V₇Sn (space group I4/mmm), Nb-on-vanadium substitution (8-fold site), 1-in-28 replacement / HSE06 / electronic density of states near the Fermi level (within about 0.4 eV): 0.767 states/eV per atom
monoclinic As₂Se₃, I-on-Se substitution (site 2 of 3), 1-in-24 replacement / HSE06+SOC (remark: doubtful) / calculated largest energy gap near the Fermi level: 1.002 eV; vs experiment: undoped As2Se3 (P21/c): band gap 1.8 eV
In₃Al₅N₈ (space group Cm) / AM05 / calculated largest energy gap near the Fermi level: 1.688 eV / calculated energy gap between occupied and unoccupied states: 1.688 eV
Ca₂Ta₂O₇ (space group C2/m) / HSE06 / calculated largest energy gap near the Fermi level: 6.300 eV / calculated energy gap between occupied and unoccupied states: 6.300 eV
Sr₃ZnIn(010) surface (space group Cmcm), d_slab = 10.8 Å / v2-sregTM / work function Φ: 2.7 eV
Li₈ZnCdN₄ (space group P2/m) / PBEsol / photon energy at which the absorption coefficient reaches 10 μm⁻¹: 2.197 eV / R(589 nm): 29.52 % / optical constant n at 589 nm: 3.343 / absorption index k at 589 nm: 0.332 / optical constant n at 193 nm: 1.424 / absorption index k at 193 nm: 1.113
In₃Al₂N₅ (space group R-3m), neutral N monovacancy (site 1 of 3), 70-atom supercell, elemental reference states / r2SCAN / defect formation enthalpy ΔH_f: 3.1 eV
Ba5Ca (space group Amm2), (110) surface, 9.1 Å film / PBEsol (remark: doubtful: the cells may differ in a second way, such as a distortion that only some of them made, so their differences needn't come from the stated change) / E_surf: 0.4 J/m^2